{"compound": "CrMnIr4Ga2", "space_group": "P4/mmm, tetragonal", "method": "r2SCAN", "computed band gap E_g [eV]": 0.00}
{"compound": "Cu5Cl7", "space_group": "P-1, triclinic", "method": "r2SCAN", "computed band gap E_g [eV]": 0.00}
{"compound": "ordered AgI0.5Br0.5", "space_group": "I-42d, tetragonal", "method": "HSE06", "computed band gap E_g [eV]": 2.43}
{"compound": "Sr4WN4Cl2", "space_group": "P2_1/m, monoclinic", "method": "HSE06", "computed band gap E_g [eV]": 3.22}